Within rev-vdW-DF2, YCu$_2$ScO$_4$ [P$\bar{3}$m1] (using the ScCu$_2$InO$_4$ cell parameters) is found to have a calculated smallest direct gap of 2.495 eV.
Within DD-r2SCANH, BiYO$_2$F$_2$ [P$\bar{4}$m2] is found to have an onset energy of strong light absorption (abs. coeff. 10/μm) of 5.743 eV, a reflectance at 589 nm of 10.93 %, a refractive index at 589 nm of 1.988, an absorption index k at 589 nm of 0.000, a refractive index at 193 nm of 2.306 and an absorption index k at 193 nm of 0.596.
Within HSE06, Hf4GaPC2 [P-6m2] is found to have an average DOS within approximately ±0.2 eV of the Fermi level of 0.269 states/eV per atom, a G$_{VRH}$ of 122.0 GPa, a Young's modulus (Voigt–Reuss–Hill average) of 293.9 GPa, an elastic stiffness constant C$_{11}$ of 320.1 GPa, an elastic stiffness constant C$_{12}$ of 79.71 GPa and an elastic stiffness constant C$_{13}$ of 96.29 GPa.
Within Stillinger-Weber (force field), ordered ZnS$_{0.75}$Se$_{0.25}$ [P$\bar{4}$m2] (at 16 GPa) is found to have an average volume per atom of 18.4 Å^3/atom.
As measured, unstrained Co2B (Al2Cu type, I4/mcm) has a saturation moment per atom of 0.507 μB (bulk magnetic measurements). Co$_2$B [I4/mcm] (+0.8% isotropic strain within the (001) plane) was studied in r²SCAN, where its net magnetization equals 0.89 Bohr magnetons per atom.
Within r2SCAN+D4, NaFrTe [P4/nmm] is found to have an orientationally averaged electronic relative permittivity ε$_r$,∞ of 4.155, a directionally averaged long-wavelength refractive index of 2.038 and a birefringence Δn (n$_e$ − n$_o$) of -0.023.
antiperovskite InLa$_3$O (+2.25% [110] uniaxial strain) was studied in r2SCAN+D4, where its average DOS within approximately ±0.2 eV of the Fermi level equals 0.592 states/eV per atom, its strain energy E$_s$ equals 4.020 meV/atom and its longitudinal stress in uniaxial tension (+) or compression (−) equals 2.123 GPa.
Within LDA, Mn$_2$TiS$_6$ [P$\bar{3}$m1] is found to have a net magnetization of 0.64 Bohr magnetons per atom.
Within optPBE-vdW, W$_2$VZr [P4/mmm] (remark: without LO-TO splitting) is found to have a highest-frequency Γ mode without LO–TO splitting of 280 1/cm.
Within r²SCAN, Al$_3$NiLa [I4mm] is found to have an average volume per atom of 19.2 Å^3/atom.
Within vdW-DF2, ZnLiH$_3$ [R$\bar{3}$c] is found to have a m$_e$* of 0.55 m0.
In$_2$B$_2$AsSb$_3$ [P$\bar{4}$m2] was studied in LDA, where its average DOS within approximately ±0.2 eV of the Fermi level equals 0.114 states/eV per atom.
Ga$_4$NP$_2$Bi [Pmm2] was studied in HSE06 (remark: without LO-TO splitting), where its highest-frequency Γ mode without LO–TO splitting equals 444 1/cm.
Within r2SCAN+D3(BJ)-ATM, ordered Sr$_{0.25}$Ca$_{0.75}$O [Pm$\bar{3}$m] (+3% isotropic strain within the (001) plane) is found to have a strain energy E$_s$ of 18.26 meV/atom and a direction-averaged in-plane stress σ$_{ip}$ (positive for tension) of 6.192 GPa.
Experiment gives unstrained BaO2 (I4/mmm) a static permittivity of 10.7 (298 K, at 2 MHz). tetragonal BaO$_2$ [I4/mmm] (-0.75% [001] uniaxial strain) was studied in r2SCAN+D3(BJ)-ATM, where its static dielectric constant equals 13.5.
Measurements on unstrained Au (Fm-3m) find a resistivity of 2.35 μΩ cm (DC). Au [Fm-3m] (-0.75% uniaxial strain along [111]) was studied in r²SCAN (remark: doubtful: the cell may not be fully relaxed), where its resistivity ρ at 300 K equals 2.9 μΩ cm.
Within rVV10, TiSHI [R3m] is found to have a bulk modulus B of 47 GPa.
Within PBEsol, ordered Cd$_{0.2}$Hg$_{0.8}$Se$_{0.6}$Te$_{0.4}$ [Imm2] (+0.8% isotropic strain within the (001) plane) is found to have an average volume per atom of 31.1 Å^3/atom.
NaGeCl$_3$ [R3c] was studied in PET-OMat-S (machine-learned potential), where its average volume per atom equals 31.5 Å^3/atom.
Within HSE06, Mg$_2$BaP$_2$O$_8$ [P$\bar{3}$] (using the SrMg$_2$P$_2$O$_8$ cell parameters) is found to have a calculated smallest direct gap of 6.820 eV.
Within PBEsol+DMFT, RuLiZn2 [Fm-3m] is found to have a largest paramagnetic-state d-shell local moment at long times of 0.116 Bohr magnetons, a highest instantaneous on-site magnetic moment of the d electrons of 1.300 Bohr magnetons and a mass enhancement m*/m of 1.178.
TaIr2Cu [P4/mmm] was studied in SG4, where its average volume per atom equals 14.2 Å^3/atom.
Within PBEsol, NbMo4 [R-3m] (on the lattice of VMo4) (remark: without LO-TO splitting) is found to have a highest-frequency Γ mode without LO–TO splitting of 279 1/cm.
Within PBEsol, ordered CaMgSi$_{0.5}$Ge$_{2.5}$ [Pm] is found to have an average volume per atom of 23.7 Å^3/atom.
TiHf$_2$Se$_6$ [P$\bar{3}$m1] was studied in rVV10, where its E$_f$ equals -1.20 eV per atom.
Within AM05, ordered Mg$_{0.5}$Zn$_{0.5}$O [P3m1] is found to have an average volume per atom of 11.9 Å^3/atom.
Within r²SCAN, Mg5HgO6 [C2/m] is found to have a lowest optical-branch frequency at the BZ center (negative for an imaginary mode) of 110.7 1/cm.
ScHBrI [R3m] was studied in rVV10, where its E$_f$ equals -1.39 eV per atom.
Within r²SCAN, Ni2AgZn [P4/mmm] (at 6 GPa) is found to have an average DOS within approximately ±0.2 eV of the Fermi level of 0.366 states/eV per atom and a mean Fermi velocity ⟨v$_F$⟩ of 5.255 10⁵ m/s.
Cd$_3$Be$_2$STe$_4$ [Imm2] was studied in optB86b-vdW, where its m$_e$* equals 0.13 m0.
Within HSE06, Sn$_3$S$_2$BrCl [Cm] is found to have a calculated band-gap energy of 1.15 eV.
Within HISS, B$_2$AsN [P$\bar{4}$m2] (+1.5% isotropic strain within the (001) plane) is found to have a calculated smallest direct gap of 1.255 eV, a strain energy E$_s$ of 6.315 meV/atom and a direction-averaged in-plane stress σ$_{ip}$ (positive for tension) of 7.106 GPa.